Simulation summary

* diffusion of the interstitial N along the Σ3 (112)[1-10] symmetric tilt grain boundary in L12 Al3Sc: GGA-PBEsol (remark: not checked against measurements) segregation energy referenced to the identical defect in bulk Al3Sc (negative values favor segregation) -0.88 eV
* diffusion of the interstitial H along the coincidence interface of Al3Sc(111) with Ru(0001), near-coincidence match 3:13, rotated through 16.1°, Ru layer strained in plane by 2.7% and 2.7%: r²SCAN (remark: this method missed its lab check; an idealized interface) segregation energy referenced to the identical defect in bulk Al3Sc (negative values favor segregation) -0.64 eV
* diffusion of the pair of substitutional Zn and a vacancy on Al sites along the coincidence interface of Al3Sc(111) with O-terminated α-quartz SiO2(0001), commensurate 3:4 interface supercell, rotated 30°, SiO2 strained 1.7%/1.7%: RPBE (remark: the same calculation in r2SCAN missed its lab check; an idealized interface; a lower structure may exist) segregation energy referenced to the identical defect in bulk Al3Sc (negative values favor segregation) -2.07 eV